DFT results

Calculations on a neutral Al atom on Ga's site in H-covered GaN(0001) (H on three top atoms in four, 1.05 nm² cell) with RPBE//r2SCAN+rVV10 (remark: r2SCAN+rVV10 missed its lab check) yield a segregation energy from the fifth atomic layer to the top atomic layer (a covered site) (negative if favourable) of 0.57 eV, a segregation energy from the fifth atomic layer to the top atomic layer (a threefold site) (negative if favourable) of 0.39 eV and an E_seg (atomic layer 5 → 3, negative if favorable) of 0.00 eV.
With r2SCAN+rVV10, we obtain for a neutral Y atom on Ga's site in GaN (0001) growth surface, 2×2, with N adatoms and H surface coverage (cell cross-section 1.05 nm² parallel to the surface) (remark: this method missed its lab check) a segregation energy from the fifth atomic layer to the top atomic layer (a covered site) (negative if favourable) of 0.38 eV, a segregation energy from the fifth atomic layer to the top atomic layer (a site that bears an adatom) (negative if favourable) of -1.63 eV and an E_seg (atomic layer 5 → 3, negative if favorable) of -1.38 eV.